First-principles data

ScPb2BiO6 in Fm-3m, No. 225 was studied in PBE (remark: doubtful), where its directionally averaged hole effective mass (harmonic mean) equals 1.712 m₀.